1. tetragonal P42/nmc ZrO₂ with Ge substituting 18.8% of the cations, fully relaxed Zr₂₆Ge₆O₆₄ supercell, one special quasi-random structure: r²SCAN+rVV10 mean Born effective charge of Ge 4.15 e, mean Born effective charge of Zr 5.37 e, mean Born effective charge of O -2.57 e
2. tetragonal P42/nmc ZrO₂ with Ge substituting 6.25% of the cations, in-plane lattice fixed to the polar phase's (001) plane at +3% biaxial strain, most stable orientation of this phase, one Zr₃₀Ge₂O₆₄ special quasirandom structure: r²SCAN+rVV10 (remark: the tetragonal cell is distorted, and is tetragonal only on average) mean Born effective charge of Ge 4.17 e, mean Born effective charge of Zr 5.19 e, mean Born effective charge of O -2.56 e
3. tetragonal P42/nmc Hf₀.₅Zr₀.₅O₂ with Ge substituting 6.25% of the cations, in-plane lattice fixed to the polar phase's (001) plane at -3% biaxial strain, most stable orientation of this phase, one Hf₁₅Zr₁₅Ge₂O₆₄ special quasirandom structure: r²SCAN+rVV10 (remark: the tetragonal cell is distorted, and is tetragonal only on average) mean Born effective charge of Ge 3.98 e, mean Born effective charge of Hf 5.23 e, mean Born effective charge of Zr 5.31 e, mean Born effective charge of O -2.59 e
4. polar orthorhombic (Pca21) ZrO2 with Ge on 3.12% of the cation sites and Ti on 3.12% of the cation sites, stress-free, one quasi-random Zr30GeTiO64 cell: r²SCAN+rVV10 mean Born effective charge of Ge 4.44 e, mean Born effective charge of Zr 5.38 e, mean Born effective charge of Ti 5.36 e, mean Born effective charge of O -2.67 e